hexagonal La<sub>2</sub>O<sub>3</sub>, N replacing O, total spin moment of 0 μB in the +7 charge state and 1 μB in the +6 charge state, with a metastable structure in the +7 charge state by HSE06 hybrid DFT (remark: it has rearranged away from the named sites; one charge is never the lowest (negative U); an unsure charge correction; one charge would lose its carrier to a band; the host itself traps this carrier about as well) => transition level above valence band (+7/+6) -0.05 eV, transition level below conduction band (+7/+6) 5.29 eV
quartz (SiO<sub>2</sub>) (P3<sub>2</sub>21, trigonal), N replacing O next to Hf replacing Si, charge +2, spin 1/2, about C1 symmetry, nucleus: N with 1 O at 1.32 Å, 1 Si at 1.80 Å and 1 Hf at 2.15 Å, part of the defect and with the most spin by PBEsol on HSE06 geometries => isotropic ¹⁴N hyperfine coupling a 17.6 MHz, axial ¹⁴N hyperfine coupling b (A∥ = a + 2b) 27.8 MHz, quadrupole coupling eQVzz/h of ¹⁴N -5.18 MHz, net spin on the atom (in its Voronoi cell) 0.548 electrons
adsorbed MoF<sub>6</sub> on Mo(321) with preadsorbed NH at 10.8 per nm², simulation cell of 1.11 nm² in the surface plane by rev-vdW-DF2 => shortest bond from adsorbate F to surface Mo 2.26 Å, longest Mo-F bond length within the adsorbate 2.03 Å
ordered AlSb<sub>0.5</sub>As<sub>0.5</sub> (P-4m2, tetragonal), Ni replacing Al, ordered phase of the alloy, optimal growth conditions for incorporation, chemical potentials of -0.86 eV (Ni) and -0.48 eV (Al) relative to their elemental references by r2SCAN+rVV10 with HSE06 band edges (remark: not checked against measurements) => formation energy with Fermi level at valence band top (charge +1) 2.11 eV, formation energy with Fermi level at valence band top (charge 0) 2.27 eV, formation energy with Fermi level at valence band top (charge -1) 2.82 eV, formation energy with Fermi level at valence band top (charge -2) 4.42 eV, formation energy with Fermi level in mid gap 2.16 eV
diffusion of the pair of substitutional Mg and a vacancy on Al sites along the Σ5 (310)[001] symmetric tilt grain boundary in CsCl-type IrAl by GGA-PBEsol (remark: not checked against measurements) => segregation energy from the same defect in bulk IrAl (negative if bound) -0.12 eV
gaseous InFBr2, name: dibromofluoroindium by G0W0@ωB97X-D3(BJ)//ωB97X-D3(BJ) (remark: not checked against measurements) => binding energy of occupied level 2 (counted from the highest, with levels of like energy grouped) 11.5 eV, binding energy of occupied level 3 (counted from the highest, with levels of like energy grouped) 11.8 eV, binding energy of occupied level 4 (counted from the highest, with levels of like energy grouped) 12.3 eV, binding energy of occupied level 5 (counted from the highest, with levels of like energy grouped) 13.5 eV, binding energy of occupied level 6 (counted from the highest, with levels of like energy grouped) 14.0 eV, binding energy of occupied level 7 (counted from the highest, with levels of like energy grouped) 14.1 eV
a-SiC:H (42 at.% H, Si<sub>40</sub>C<sub>44</sub>H<sub>60</sub>), reaction Si-C + H2S → Si-SH + H-C of one molecule with one Si-C bond, for one 1.9 Å bond chosen for a low-energy transition state, attacked Si bonded to 4 C, leaving C bonded to 4 Si at 86°, 121° and 122° to that bond by r2SCAN+rVV10 (remark: barely checked against measurements; the glass is a bond-switching model; probably about 0.2 eV too low, to judge by coupled cluster on molecules) => transition-state energy (relative to the free gas and the empty glass) 1.35 eV, activation barrier (from the molecule's lowest state beside the bond) 1.05 eV
CH3 adsorbed on Al-terminated γ-TiAl(110) precovered with 10.2 CH3 per nm², simulation cell of 1.37 nm² in the surface plane by rev-vdW-DF2 (remark: the surface itself rearranges; the layer rearranges into a lower form than its reference; the layer has a lower arrangement that the search missed; may include a further rebuilding of the surface) => shortest bond from adsorbate C to surface Al 2.02 Å, C-H bond length within the adsorbate 1.10 Å
gas-phase dissociation Y(allyl)3⁺ → Y(allyl)2 + allyl⁺ by ωB97M-V//ωB97X-D3(BJ) (remark: not checked against measurements) => dissociation energy at 0 K 4.16 eV
vacuum-separated ZrO<sub>2</sub> (101) slab containing 6 cation planes and constructed from the tetragonal structure (space group P42/nmc), planes indexed in a 3.6 Å × 3.6 Å × 5.2 Å cell, no surface passivation, 2 substitutional Sc (Zr site, top cation layer) and 1 vacant O site per 45 Å² cell by LDA on r2SCAN+rVV10 geometries (remark: not checked against measurements) => solution energy (taking up bixbyite Sc2O3 and giving off monoclinic ZrO2) 0.072 eV per Sc, change on doping in the vacuum-level step (face near the dopants minus far face) -0.21 eV
splitting of surface-bound SiH<sub>3</sub>CH<sub>3</sub> into surface-bound SiH<sub>2</sub>CH<sub>3</sub> and H on the Ni/Si-terminated (111) face of NiSi already carrying 1.7 CH<sub>2</sub>CHCH<sub>2</sub> adsorbates per square nanometer, simulation cell of 1.16 nm² in the surface plane by rev-vdW-DF2 => Si-H distance in the transition state (breaking bond) 2.00 Å, magnitude of the transition state's imaginary frequency (rigid slab) 210 cm-1, net Bader charge on the adsorbate in the transition state -0.03 e, zero-point correction to the forward barrier -0.04 eV
the aqueous conversion of [Ag(NO3)(OH)(H2O)]⁻ (T-shaped, singlet, ligand bound by 1 O) to [Ag(NO3)(OH)]⁻ (linear, singlet, ligand bound by 1 O), balanced by liquid water; ligand, in any protonation state: nitrate by ωB97M-V/SMD//B3LYP-D4 with 12 explicit outer waters and a learned potential's vibrations (remark: not checked against measurements; unsure by about 10 kJ/mol) => standard Gibbs energy change at 25 °C 3.0 kJ/mol
oxidation of the Si-Si bond in the silicon cluster model SiH(SiH<sub>3</sub>)(OH)-SiH<sub>3</sub> by aqueous H<sub>2</sub>O<sub>2</sub>/HCl, 3 additional explicit water molecules, 1 M preassociated etchant, stepwise oxidation by ωB97M-V/C-PCM//B3LYP-D4 (remark: this method missed its lab check; the change with temperature is unreliable) => log10 of the Eyring rate per bond in s⁻¹ (80 °C, 1 mol/L of preassociated etchant) -2.7
Al<sub>2</sub>Cu (I4/mcm, tetragonal), Hf randomly substituted for Al, c = 11.9/100 per lattice site, or 18% relative to Al sites only by GGA-PBEsol => shortest distance from Hf to the nearest Hf 2.82 Å, shortest distance from Hf to the nearest Cu 2.57 Å, shortest distance from Hf to the nearest Al 2.72 Å, shortest distance from Cu to the nearest Cu 2.37 Å, shortest distance from Cu to the nearest Al 2.35 Å, shortest distance from Al to the nearest Al 2.60 Å
Zr adatom on free-standing monolayer h-BN by rev-vdW-DF2 => most stable charge with Fermi level in mid gap 0.00 e
ZnGaInO<sub>4</sub> (P2/m, monoclinic), Co replacing Ga, ordered Ga/Zn rows, net charge -1, S = 3/2 spin state, roughly Cs-symmetric by r2SCAN on HSE06 geometries => net spin on all the Co atoms 2.67 electrons, net spin on all the Ga atoms 0.01 electrons, net spin on all the In atoms 0.01 electrons, net spin on all the O atoms 0.30 electrons, net spin on all the Zn atoms 0.01 electrons
a-In–Ga–Zn–O with cation ratio In:Ga:Zn = 3:1:1, O atom (bonded to 4 In; 2.53 Å from the defect) at an O vacancy with one H 3.9 Å away (charge -1; as H on metal; the missing O was bonded to 2 In and 1 Zn; the metals nearest to the vacant site are Ga at 1.1 Å, Zn at 1.8 Å, Zn at 2.0 Å, In at 3.3 Å and Zn at 3.4 Å) by HSE06 on r2SCAN geometries (remark: such values missed their lab check; a learned potential made the glass; it may ionize in a larger cell; metals trap two of the electrons, and in HSE06 such forms are almost never as stable as charge +1) => quadrupole coupling C_Q of ¹⁷O 2.02 MHz
Al,H-codoped polar orthorhombic ZrO<sub>2</sub> (Pca2₁) with Al on 6.25% of cation sites and H on 3.12% of anion sites, zero stress, one Zr<sub>30</sub>Al<sub>2</sub>O<sub>62</sub>H<sub>2</sub> special quasirandom structure (SQS) by r2SCAN+rVV10 => volume per cation site 33.43 Å³, mean polar displacement of the anions from their fluorite sites 0.258 Å
ordered Mg<sub>0.5</sub>Zn<sub>0.5</sub>O (Pmc2<sub>1</sub>, orthorhombic), Na at an interstitial site, alloy with an ordered atomic arrangement by r2SCAN with HSE06 band edges (remark: a lower state may be missing) => highest stable charge 1 e, lowest stable charge 0.00 e
ordered Hf<sub>0.5</sub>Zr<sub>0.5</sub>O<sub>2</sub> (Pc, monoclinic), Sc replacing Hf next to C replacing O, polar orthorhombic phase, Hf and Zr in alternate (001) planes, charge 0, spin 1/2, on the O site with 2 Hf and 1 Zr at a mean 2.11 Å, about C1 symmetry, nucleus: C with 1 O at 1.39 Å, 1 Hf at 2.23 Å, 1 Sc at 2.26 Å and 2 Zr at 2.36 to 2.60 Å, part of the defect and with the most spin by HSE06 hybrid DFT (remark: this charge is never the stable one) => principal ¹³C hyperfine value (smallest in size) -15.3 MHz, principal ¹³C hyperfine value (middle in size) -22.9 MHz, principal ¹³C hyperfine value (largest in size) 156 MHz, core-polarization part of the isotropic ¹³C hyperfine coupling -66.9 MHz
amorphous HfO2 with 6.7 OH per nm², surface Hf atom (bonded to 7 O, and to Cl of the adsorbate; 3.6 Å below the adsorbate-free surface's top heavy atom) beside intact adsorbed WCl6, coverage 0.84 per nm² by r2SCAN on r2SCAN+rVV10 geometries (remark: one small patch, and a learned potential made the glass; at best metastable, as a reacted form is lower; a bond of the surface opens) => Bader charge of Hf (ground state) 2.65 e, Bader charge of Hf (with the core hole, counting its charge) 2.77 e
Ga-Zn-O in the amorphous phase (Ga:Zn at. ratio 1:2), Ga atom (bonded to 4 O; 3.75 Å from the defect) at an O vacancy holding one H (charge +1; as H on metal; the missing O was bonded to 4 Zn; nearest metals Zn at 1.7 Å, Zn at 1.9 Å, Zn at 2.1 Å, Zn at 2.4 Å and Zn at 3.4 Å) by LAK on r2SCAN geometries (remark: such values missed their lab check; a learned potential made the glass) => quadrupole coupling C_Q of ⁷¹Ga 21.6 MHz
ordered Mg<sub>0.25</sub>Zn<sub>0.75</sub>Se (P-43m, cubic), Ir replacing Mg, alloy with an ordered atomic arrangement by DD-RSH-CAM => zero phonon line (electron capture at charge +1) 2.38 eV, relaxation energy (electron capture at charge +1) 0.46 eV, mean phonon energy (electron capture at charge +1) 22 meV, lower bound on the Huang Rhys factor (electron capture at charge +1) 20.6, classical barrier to nonradiative capture (electron capture at charge +1) 2.01 eV, emission peak if radiative (electron capture at charge +1) 1.92 eV
ligand exchange [TeO(OH)<sub>2</sub>(H<sub>2</sub>O)] + C<sub>6</sub>H<sub>6</sub>O<sub>2</sub> → [Te(C<sub>6</sub>H<sub>4</sub>O<sub>2</sub>)(OH)<sub>2</sub>] + 2 H<sub>2</sub>O in water, ligand, in any protonation state: catecholate by ωB97M-V/C-PCM//B3LYP-D4 with no outer waters (remark: not checked against measurements, and ωB97M-V/SMD's mean absolute error on binding constants is 9.3 log units) => log10 of the equilibrium constant at 25 °C 4.5
a-In–Ga–Zn–O with cation ratio In:Ga:Zn = 4:1:1, O atom (bonded to 4 In; 3.96 Å from the defect) at interstitial H (charge -1; as a hydroxyl; nearest metals Zn at 2.4 Å, In at 2.5 Å, Zn at 2.7 Å, In at 2.8 Å and In at 3.0 Å) by r2SCAN meta-GGA (remark: such values missed their lab check; a learned potential made the glass; it may ionize in a larger cell; metals trap two of the electrons, and in HSE06 such forms are almost never as stable as charge +1) => quadrupole coupling C_Q of ¹⁷O -2.84 MHz, field-gradient asymmetry η 0.34
the gas-phase protolysis Si(CH3)3(N(CH3)2) + CH3C(O)OH → Si(CH3)2(N(CH3)2)(OC(CH3)(O)) + CH4 by ωB97X-D3(BJ) => activation entropy at 298 K and 1 bar (from separated reactants, singlet path) -202.1 J/(mol K), zero-point contribution to the activation enthalpy (from separated reactants, singlet path) -2.1 kJ/mol
MgAl2O4 spinel (Fd-3m), interstitial Ni by HSE06 hybrid DFT (remark: a lower state may be missing; less sure for a partly filled d or f shell; a charge may not be stable; the carriers may be the host's own; the host's gap may be too narrow; this method missed its lab check) => transition level above valence band (+3/+2) 0.15 eV, transition level below conduction band (+3/+2) 7.04 eV
near-interfacial O_i defect in an a-Al<sub>2</sub>O<sub>3</sub>/a-InGa<sub>3</sub>Zn<sub>2</sub>O<sub>8</sub> stack, 2.2 Å into the amorphous InGa3Zn2O8 from interface 1, bonded to 1 Al + 1 In + 1 Zn at charge +2, bonded to 2 Al + 1 Ga + 1 Zn at charge -2, Fermi level at the VBM of amorphous InGa3Zn2O8, against O2 molecules by HSE06 hybrid DFT (remark: one site in one model; the defect moves or rebonds away from this site; not checked against measurements) => formation energy (charge +1) -0.67 eV
nitrogen on the oxygen site near the interface of a-HfO<sub>2</sub> on a-InGaZn<sub>4</sub>O<sub>7</sub>, a-HfO<sub>2</sub> side, 0.7 Å from interface 2, site with 3 Hf nearest neighbors by TASK (remark: one site in one model; shallow levels aren't counted; the defect moves or rebonds away from this site; includes a wider rearrangement of the stack; a more oxidized form may be more stable; its depth differs with its charge) => stable charge with the Fermi level at the VBM of amorphous InGaZn4O7 5 e, stable charge with the Fermi level at the CBM of amorphous InGaZn4O7 -1 e
Al8SbAs7 (F-43m), Ta on Al's site, an ordered alloy, on the 16e site with 4 As neighbours at a mean 2.48 Å by DD-RSH-CAM (remark: a charge may not be stable) => highest stable charge 2 e
diamond cubic Si, Pt at a substitutional site next to B at a substitutional site, most favourable atomic arrangement for each defect charge by r2SCAN meta-GGA => lowest principal value of the elastic dipole (positive if it expands the crystal) (charge 0) -14.7 eV, middle principal value of the elastic dipole (positive if it expands the crystal) (charge 0) -14.7 eV, highest principal value of the elastic dipole (positive if it expands the crystal) (charge 0) -7.2 eV
monolayer MoS2, etch step O3(g) → O (on 1 S) + O2 (near the surface, with no covalent bond to it) (O3 breaking its O-O bond), 1.40 nm² cell by r2SCAN+rVV10 => Bader charge of the reacting S atom at the transition state -0.28 e